DFT results

The reaction WF6 → WF5* + F* (dissociative adsorption) on (2×1)-O/Mo(110) with 1/2 ML of O at 3-fold sites (1.12 nm² supercell) was studied in r²SCAN+rVV10 (remark: a structure isn't fully relaxed), where its Bader charge of the reacting Mo atom at the transition state equals 0.56 e, its Bader charge of the reacting O atom at the transition state equals -1.18 e, its Bader charge of the reacting W atom at the transition state equals 3.28 e and its Bader charge of the reacting F atom at the transition state equals -0.72 e.

The reaction Mo(NtBu)2(NMe2)* + H2 → MoH(NtBu)(NHtBu)(NMe2)* on amorphous SiO2 at a coverage of 4.1 OH/nm² after conversion of one O-H* site to O-Mo(NᵗBu)₂(NMe₂)* by Mo(NᵗBu)₂(NMe₂)₂ with release of HNMe₂ (surface cell area 1.45 nm²) was studied in r²SCAN+rVV10 (remark: one patch of a glass that a learned potential made; the slab has a lower form), where its Bader charge of the reacting Mo atom at the transition state equals 2.36 e and its Bader charge of the reacting N atom at the transition state equals -1.16 e.

The reaction MoCl5 → MoCl4* + Cl* at a full inhibitor layer of 1-hexyne (bound by BuCCH → C6H9* + ½ H2; 5.4 per nm²), less one molecule per cell, on bare W(110) (1.48 nm² cell) was studied in r²SCAN+rVV10 (remark: an unconfirmed saddle; other bonds change too; the inhibitors move aside, over an unknown barrier), where its Bader charge of the reacting Mo atom at the transition state equals 1.31 e and its Bader charge of the reacting Cl atom at the transition state equals -0.57 e.